1. Ga$_{0.933}$Ru$_{0.067}$P [F$\bar{4}$3m, No. 216], randomly substituted solid solution: r²SCAN average nearest-neighbor distance d(Ga–P) 2.36 angstrom, average nearest-neighbor distance d(Ru–P) 2.26 angstrom
2. ZnCu$_{2}$SiTe$_{3}$S [Cm, No. 8], small electron polaron: r²SCAN (remark: no self-trapped carrier was found) stabilisation energy of the self-trapped state 0.00 eV